Calculated properties

interstitial H near the interface of amorphous HfO2 on amorphous In2O3, 6.8 Å into the amorphous In2O3 from interface 2, bonded to 1 O at charge +1, bonded to 2 In at charge -1
functional: TASK
remark: one site in one model; one charge is only metastable; not converged with the cell's size; the same calculation in HSE06 missed its lab check
E(+1/0) − E_V, with E_V of amorphous In2O3: 5.72 eV